- Al4Ge (I4/m): mBEEF calculated E_g 0.00 eV
- SnSi9 (Imm2, #44), keeping the GeSi9 lattice: DFT-LDA calculated E_g 0.00 eV
- InGa3PAs3 (R3m), +1% uniaxial strain along [1-100]: r²SCANh calculated E_g 0.95 eV
- V5Ni (Cmmm): HSE06 hybrid DFT calculated E_g 0.00 eV